According to HSE06 hybrid DFT, the (101̄1) surface of Sn₄Rh₃ in #166 (7.0 Å film) (remark: doubtful: it includes the strain energy of another functional's geometry) has a specific surface energy of 0.9 J m-2.
At the PET-OMat-S (machine-learned potential) level, Rb substituting for Sr in SrZrO3 in Pnma (1 in 8) shows a substitution energy E_sub of 3.8 eV.
According to HSE06 hybrid DFT, a neutral Nb vacancy (site 1 of 2) in Nb₂Ta₃HfN₆ in #156 (48-atom cell, from the pure elements) (remark: doubtful: it includes the strain energy of another functional's geometry) has an E_f of 2.9 eV.
According to r2SCAN meta-GGA, the (1 0 0) surface of Cu₂AuSiS₄ in #121 (10.7 Å film) has a mean nearest-neighbour distance of 2.180 Å, a slab thickness between the outermost nuclei of 10.85 Å and a minimum distance between any two atoms of 2.074 Å.
According to HSE06 hybrid DFT, Cd₂SrBaCs₄As₄ in #121 has an electron band mass of 0.16 m_e.
According to r2SCAN meta-GGA, a neutral O interstitial in HgZn2SSe2 in Pm (24-atom cell) has a theoretical largest energy gap near the Fermi level of 1.248 eV and a theoretical occupied-unoccupied gap of 1.248 eV.
According to r2SCAN meta-GGA, the (1 0 1) surface of Mg₂Sr₃ in #123 (12.3 Å film) has a work function of 2.8 eV.
At the PET-OMat-S (machine-learned potential) level, the (11-20) surface of Mg5Zn in P-6m2 (6.3 Å film) shows a specific surface energy of 0.6 J m-2.
At the DFT-LDA level, the (1 1 0) surface of AgTiZr in #107 (8.7 Å film) (remark: doubtful: it includes the strain energy of another functional's geometry) shows a specific surface energy of 2.0 J m-2.
According to rVV10, a neutral Te vacancy (site 4 of 7) in TiZr₃SeTe₇ in #156 (36-atom cell) has a D(E) averaged from about 0.4 eV below to about 0.4 eV above EF of 0.579 states/eV per atom.
At the rev-vdW-DF2 level, the (1 0 0) surface of Pb₂Pd in #140 (17.2 Å film) (remark: doubtful: it includes the strain energy of another functional's geometry) shows a specific surface energy of 0.6 J m-2.
Experimentally, undoped ZnTe (cubic, F-43m) has a band gap of 2.28 eV (300 K, direct). According to HSE06 hybrid DFT, W incorporated on the Zn sublattice in zinc-blende ZnTe (1 in 16) has a theoretical largest energy gap near the Fermi level of 1.168 eV and a theoretical occupied-unoccupied gap of 1.168 eV.
At the DFT (PBEsol) level, the (101̄1) surface of CaTiO₃ (calcium titanate) in #148 (4.4 Å film) shows a VBM depth below vacuum of 5.1 eV.
According to BEEF-vdW, Pd incorporated on the Co sublattice in L12 Pt₃Co (1 in 8) (remark: doubtful: it includes the strain energy of another functional's geometry) has a substitution energy E_sub of 0.0 eV.
At the DFT (PBEsol) level, a neutral Mo vacancy (site 1 of 5) in Mo₅VTi₂N₄ in #25 (24-atom cell, from the pure elements) shows an E_f of 2.7 eV.
At the EAM (force field) level, Co8Ni2Pt in C2/m shows a G_VRH of 61.36 GPa, a modulus of elasticity (Hill average) of 165.4 GPa, a maximum phonon frequency at Γ (simulation cell) of 301.7 cm-1, an energy relative to the composition-weighted average of Co₈Ni₃ and Co₈Pt₃ in their C2/m forms of -3.588 meV/atom, a polycrystalline Poisson's ratio ν (Hill average) of 0.347 and a longitudinal wave velocity of the polycrystalline aggregate of 5.016 km s⁻¹.
According to DFT (PBEsol), AuMg₂BaSi in #107 has a D(E) averaged from about 0.4 eV below to about 0.4 eV above EF of 0.425 states/eV per atom.
At the rVV10 level, a free-standing 2D crystal of Ga₂S₂Te in #166 (2 layers) shows a D(E) averaged from about 0.2 eV below to about 0.2 eV above EF of 0.285 states/eV per atom.
At the r²SCAN+rVV10 level, InSn₆Ge₂₃C₆ in #8 shows a D(E) averaged from about 0.4 eV below to about 0.4 eV above EF of 0.112 states/eV per atom.
According to r2SCAN meta-GGA, the (101) surface of Ba2LaRh in P4/nmm (4.0 Å film) has a specific surface energy of 0.6 J m-2.
At the HSE06 hybrid DFT level, a neutral V-on-Al antisite in V2AlN in R-3m (28-atom cell, from the pure elements) (remark: doubtful: it includes the strain energy of another functional's geometry) shows an E_f of -0.4 eV.
At the r2SCAN meta-GGA level, In5S7 in C2/m shows a cell length a of 12.73 Å, a lattice constant b of 3.793 Å and a unit-cell edge length c of 11.47 Å.
According to HISS+SOC, the (1 1 0) surface of RuNbTa₂ in #225 (9.0 Å film) has a work function of 4.7 eV.
According to r²SCAN+SOC, a neutral La vacancy (next to 1 As, 3 S and 2 Sn) in La4SnAsS2 in P2/m (32-atom cell) has a D(E) averaged from about 0.4 eV below to about 0.4 eV above EF of 0.340 states/eV per atom.